DFT results

Task: estimate the vdW-DF3-opt2 result for Ba4Cu in P-3m1.
Answer: mass density 4.14 g/cc, formation energy with respect to competing phases 14 meV per atom and Fermi-level density of states 1.28 per eV per atom

Task: estimate the DFT (r2SCAN) result for Ba2NiRh in R3m.
Answer: mass density 5.31 g/cc, formation energy with respect to competing phases -8 meV per atom, cohesive energy (E_coh) 3.72 eV atom⁻¹ and Fermi-level density of states 0.33 per eV per atom

Q: What does r²SCAN+rVV10 give for NaLaCu2P2 in P-3m1?
A: The mass density is 5.21 g/cc, the formation energy with respect to competing phases is -14 meV per atom, the cohesive energy (E_coh) is 4.28 eV atom⁻¹ and the Fermi-level density of states is 0.11 per eV per atom.

Task: estimate the DFT (r2SCAN) result for MgGaGeN3 in Cc.
Answer: mass density 4.97 g/cc, formation energy with respect to competing phases 10 meV per atom and cohesive energy (E_coh) 4.50 eV atom⁻¹

Task: estimate the r²SCAN+U result for orthorhombic lanthanum vanadite.
Answer: mass density 6.50 g/cc

Task: estimate the DFT (r2SCAN) result for Sc2Zn3Ga3 in Pmmm.
Answer: mass density 6.25 g/cc, formation energy with respect to competing phases 32 meV per atom, cohesive energy (E_coh) 3.08 eV atom⁻¹ and Fermi-level density of states 0.38 per eV per atom

Q: What does DFT (r2SCAN) give for cubic strontium fluoride (spin polarisation off)?
A: The mass density is 4.30 g/cc and the cohesive energy (E_coh) is 5.41 eV atom⁻¹.
In the lab, SrF2 (Fm-3m) shows a density of 4.2 g/cm³ and a cohesive energy of 5.3 eV per atom.

Task: estimate the r²SCAN+rVV10 result for CaZnSe2 in Pmn21.
Answer: mass density 4.60 g/cc, formation energy with respect to competing phases 137 meV per atom and cohesive energy (E_coh) 3.77 eV atom⁻¹

Q: What does DFT (r2SCAN) give for AcHf2N3 in Immm?
A: The mass density is 11.68 g/cc, the formation energy with respect to competing phases is -5 meV per atom, the cohesive energy (E_coh) is 6.82 eV atom⁻¹ and the Fermi-level density of states is 0.28 per eV per atom.

Task: estimate the r²SCAN+rVV10 result for Y3Te2 in P-3m1.
Answer: mass density 5.65 g/cc, formation energy with respect to competing phases 112 meV per atom, cohesive energy (E_coh) 4.78 eV atom⁻¹ and Fermi-level density of states 0.60 per eV per atom

Task: estimate the r²SCAN+rVV10 result for Ir4Sn5 in P-4c2.
Answer: mass density 12.71 g/cc, formation energy with respect to competing phases 49 meV per atom, cohesive energy (E_coh) 5.53 eV atom⁻¹ and Fermi-level density of states 0.05 per eV per atom

Task: estimate the r²SCAN+rVV10 result for ordered Mg0.5Zn0.5S in P-4m2.
Answer: mass density 3.06 g/cc, formation energy with respect to competing phases 46 meV per atom and cohesive energy (E_coh) 3.70 eV atom⁻¹

Task: estimate the DFT (r2SCAN) result for RbMo6Se7 in R-3.
Answer: mass density 5.99 g/cc, formation energy with respect to competing phases 9 meV per atom, cohesive energy (E_coh) 4.47 eV atom⁻¹ and Fermi-level density of states 0.35 per eV per atom

Task: estimate the DFT (r2SCAN) result for KAlSe2 in I4/mcm.
Answer: mass density 3.55 g/cc, formation energy with respect to competing phases 31 meV per atom and cohesive energy (E_coh) 3.70 eV atom⁻¹

Task: estimate the DFT (r2SCAN) result for PtSe in P42/mmc.
Answer: mass density 10.51 g/cc, formation energy with respect to competing phases 17 meV per atom and cohesive energy (E_coh) 4.48 eV atom⁻¹

Q: What does r²SCAN+rVV10 give for Na2HgF4 in I41/amd?
A: The mass density is 5.82 g/cc, the formation energy with respect to competing phases is 16 meV per atom and the cohesive energy (E_coh) is 3.34 eV atom⁻¹.